DFT results

Within r2SCAN0, a neutral Ta vacancy in Al2TaNbO8 in Pnc2 (48-atom cell) (remark: doubtful) is found to have a calculated largest eigenvalue gap in the neighborhood of the Fermi level of 3.808 eV.

A Bi-on-Sn substitution (site 2 of 2) in HfSn₂GeO₈ in #44 (dopant: Bi, 25%) was studied in GGA-PBEsol, where its calculated energy of the lowest unoccupied state relative to the highest occupied state equals 0.000 eV.

Within r2SCAN meta-GGA, the (100) surface of ZrGa₃ in #139 (7.8 Å thick film) (remark: doubtful: it includes the strain energy of another functional's geometry) is found to have a surface formation energy of 1.63 J/m^2.

The (11-20) surface of GeSi4C in P3m1 (5.4 Å film) was studied in GGA-PBE, where its WF equals 4.69 eV.

Within r2SCAN meta-GGA, the (100) surface of ε-Cu₃Sn in #59 (6.4 Å thick film) is found to have a surface formation energy of 1.01 J/m^2.

The (001) surface of CsSi (cesium monosilicide) in #63 (7.8 Å thick film) was studied in AM05, where its calculated bandgap equals 0.32 eV.

Within r2SCAN meta-GGA, the (111) surface of Li2O in Fm-3m (10.6 Å film) (remark: doubtful: it includes the strain energy of another functional's geometry) is found to have a surface formation energy of 0.63 J/m^2.

Within PET-OMat-S+D3(BJ) (machine-learned potential), a neutral In vacancy (next to 2 Ag and 2 As) in Ag₂In₂AsBr in #31 (24-atom cell, chemical potentials of the pure elements) is found to have an E_form of 0.64 eV.

TiWO₅ in #31 was studied in MACE-MPA-0 (machine-learned potential), where its VRH shear modulus G equals 59.46 GPa and its aggregate Young's modulus Y (VRH) equals 157.1 GPa.

Within GGA-PBEsol, a neutral Al vacancy in Rh₂CoNiAl₄ in #123 (32 atoms/cell) is found to have an average nearest-neighbor outward relaxation at the defect site of 0.009 Å and a largest displacement of a host atom of 0.079 Å.

Within PBE+rVV10L, YB₆ (yttrium hexaboride) in #221 (remark: doubtful: it includes the strain energy of another functional's geometry) is found to have an E_form of -0.40 eV atom⁻¹.

Within PET-MAD-S 1.6 (machine-learned potential), In₆AlGaP₈ in #1 is found to have a K_0 of 68 GPa.

SnGe₂SeTe₂ in #156 was studied in PET-MAD-S 1.6 (machine-learned potential), where its E_form equals -0.16 eV atom⁻¹.

A neutral Al vacancy (site 1 of 2) in GaAl₃O₆ in #148 (40-atom cell, chemical potentials of the pure elements) was studied in GGA-PBE, where its E_form equals 12.10 eV.

A neutral Te self-interstitial in TaWSe₂Te₂ in #156 (24 atoms/cell) was studied in revPBE (remark: doubtful: the cells may differ in a second way, such as a distortion that only some of them made, so their differences needn't come from the stated change), where its electronic density of states near the Fermi level (within about 0.4 eV) equals 0.194 states/eV per atom.

Within GGA-PBEsol, Li₅TaO₅ in #12 is found to have a calculated largest eigenvalue gap in the neighborhood of the Fermi level of 3.807 eV and a calculated energy of the lowest unoccupied state relative to the highest occupied state of 3.807 eV.

A Zr-on-La substitution in LaB₆ (lanthanum hexaboride) in #221 (1 out of 4) was studied in r2SCAN meta-GGA, where its a-axis lattice constant equals 4.140 Å, its average distance from the dopant site to its 24 nearest neighbors equals 3.092 Å and its change in cell volume per atom equals -0.929 %.

Experiment gives Co (Fm-3m) a mean surface energy of 1.95 J/m² (solid-vapour, near melting point). Within GGA-PBE, the (111) surface of fcc cobalt (6.1 Å thick film) is found to have a surface formation energy of 2.13 J/m^2.

The (110) surface of AlN in Fm-3m (10.0 Å film) was studied in GGA-PBE (remark: doubtful: it includes the strain energy of another functional's geometry), where its surface formation energy equals 3.18 J/m^2.

Within WC, the (001) surface of Li2AgSn2 in I41/amd (9.9 Å film) (remark: doubtful: it includes the strain energy of another functional's geometry) is found to have a surface formation energy of 1.11 J/m^2.

Within r2SCAN meta-GGA, the (112̄0) surface of MgZnO₂ in #156 (9.9 Å thick film) is found to have an electron affinity of 3.24 eV.

Within RPBE, BaPtSi₃ in #107 (remark: doubtful: it includes the strain energy of another functional's geometry) is found to have an E_form of -0.52 eV atom⁻¹.

The (110) surface of K2NaCl3 in I4/mmm (9.3 Å film) was studied in DFT-LDA, where its ionisation energy equals 6.45 eV.

Within GGA-PBE, the (112̄0) surface of TiTaAlC in #164 (6.2 Å thick film) is found to have a WF of 3.57 eV.

Within GGA-PBEsol, a Ru-on-Co substitution in CoNiSi₄ in #59 (1 out of 4) is found to have a ΔE_sub of 0.82 eV.

Within PET-OMAD-S (machine-learned potential), the (101) surface of RbInTe₂ in #140 (8.5 Å thick film) is found to have a surface formation energy of 0.32 J/m^2.

Within PET-OMat-S (machine-learned potential), the (112̄0) surface of ZrRuN₂ in #166 (8.3 Å thick film) is found to have a surface formation energy of 2.50 J/m^2.

The (112̄0) surface of ScHfSi in #194 (4.7 Å thick film) was studied in GGA-PBEsol, where its electronic density of states near the Fermi level (within about 0.2 eV) equals 1.240 states/eV per atom.

Within PET-MAD-S 1.6 (machine-learned potential), the (112̄0) surface of InAlSb₂ in #160 (11.4 Å thick film) is found to have a surface formation energy of 0.53 J/m^2.

A thin (001)-oriented layer of GaN (gallium nitride) (≈8-Å-thick layer) was studied in PW91, where its calculated bandgap equals 0.16 eV.

Within GGA-PBEsol, the (112̄0) surface of Ga₅As₄Sb in #160 (4.1 Å thick film) is found to have an electron affinity of 3.78 eV.

Na substituting for K in RbKH2 in R-3m (1 in 7) was studied in revPBE+D3(BJ) (remark: doubtful: it includes the strain energy of another functional's geometry), where its ΔE_sub equals 0.40 eV.